DFT (r2SCAN) run on tetragonal Al4 Cu1 Rh1 in P4/mmm, at 2.5 GPa finished: a = 4.214 angstrom, c = 5.432 angstrom, mass per unit volume = 4.724 g/cm³, mean nearest-neighbour distance = 2.506 angstrom, distance from rhodium to the closest atom in its first coordination shell = 2.508 angstrom, longest Rh–neighbour distance in the first coordination sphere = 2.716 angstrom
DFT (r2SCAN) run on cubic S3 W1 in Pm-3m finished: a = 4.666 angstrom, mass per unit volume = 4.577 g/cm³, mean nearest-neighbour distance = 2.333 angstrom, distance from tungsten to the closest atom in its first coordination shell = 2.333 angstrom, longest W–neighbour distance in the first coordination sphere = 2.333 angstrom
DFT-PBE run on monoclinic Al1 Cr1 Fe1 Sb1 in P21, -2% uniaxial strain along [001] finished: a = 4.953 angstrom, b = 5.079 angstrom, c = 4.846 angstrom, mass per unit volume = 6.990 g/cm³, mean nearest-neighbour distance = 2.540 angstrom, distance from chromium to the closest atom in its first coordination shell = 2.596 angstrom
DFT-PBEsol run on trigonal C1 N1 Nb1 Ta1 in P31m finished: a = 5.156 angstrom, c = 5.709 angstrom, mass per unit volume = 11.37 g/cm³, mean nearest-neighbour distance = 2.230 angstrom